DFT results

1. Cu2SBr [I-42d]: DFT (r2SCAN) elastic shear modulus 13 GPa, Young's modulus 38 GPa
2. 3R β-CuSCN [R3m]: DFT (r2SCAN) elastic shear modulus 17 GPa, Young's modulus 45 GPa
3. CaRhBi [Pnma]: r2SCAN+rVV10 elastic shear modulus 28 GPa, Young's modulus 75 GPa
4. Y6CoBi2 [Imm2]: DFT (r2SCAN) elastic shear modulus 34 GPa, Young's modulus 84 GPa
5. CuGaTeS [Cc]: DFT (r2SCAN) elastic shear modulus 33 GPa, Young's modulus 85 GPa
6. GeS2 [P2_1/c]: r2SCAN+rVV10 elastic shear modulus 9 GPa, Young's modulus 23 GPa [measured: GeS2 (amorphous): shear modulus 6.06 GPa (glass, listed for glass transition range), Young's modulus 20 GPa]
7. BaPdSi3 [I4mm]: DFT (r2SCAN) elastic shear modulus 48 GPa, Young's modulus 120 GPa
8. MgGeTeO6 [P-31c]: DFT (r2SCAN) elastic shear modulus 79 GPa, Young's modulus 199 GPa
9. Sr3Cu8Sn4 [P6_3mc]: DFT (r2SCAN) elastic shear modulus 35 GPa, Young's modulus 89 GPa
10. CrSnAsO6 [P312]: r2SCAN+U elastic shear modulus 125 GPa, Young's modulus 315 GPa
11. Bi2Se [P-3m1]: r2SCAN+rVV10 elastic shear modulus 20 GPa, Young's modulus 50 GPa
12. Li2MgIr [P-43m]: DFT (r2SCAN) elastic shear modulus 31 GPa, Young's modulus 80 GPa
13. ZnSnBiAs [Cc]: r2SCAN+rVV10 elastic shear modulus 26 GPa, Young's modulus 68 GPa
14. CaO2 [C2/c]: DFT (r2SCAN) elastic shear modulus 56 GPa, Young's modulus 141 GPa
15. SrNi4As2 [P4_2/mnm]: r2SCAN+rVV10 elastic shear modulus 62 GPa, Young's modulus 160 GPa
16. ErCuGe [P6_3mc]: DFT (r2SCAN) elastic shear modulus 64 GPa, Young's modulus 157 GPa